- Ra$_{2}$PbO$_{4}$ in I4/mmm, tetragonal: DFT-r2SCAN r2SCAN gap without the coupling 1.55 eV
- V$_{3}$CrMn in Cmcm, orthorhombic: DFT-r2SCAN plasma frequency 5.10 eV, rms Fermi velocity 4.58 ×10⁵ m/s, resistivity times mean free path 9.57 ×10⁻¹⁶ Ω m², lowest plasma frequency 3.80 eV, highest plasma frequency 5.81 eV, resistivity times mean free path along best axis 7.61 ×10⁻¹⁶ Ω m²